HSE06 on r2SCAN geometries predicts that an O atom (bonded to 2 In and 1 Ga; 2.90 Å from the defect) at an O vacancy holding one H (charge +1; as H on metal; the missing O was bonded to 3 In and 1 Zn; nearest metals Zn at 2.0 Å, In at 2.0 Å, In at 2.7 Å, In at 3.1 Å and Ga at 3.3 Å) in a-InGaZnO$_4$ cooled at a rate of 3 × 10¹² K/s (remark: such values missed their lab check; a learned potential made the glass) has an oxygen-17 quadrupolar coupling C_Q of 6.05 MHz.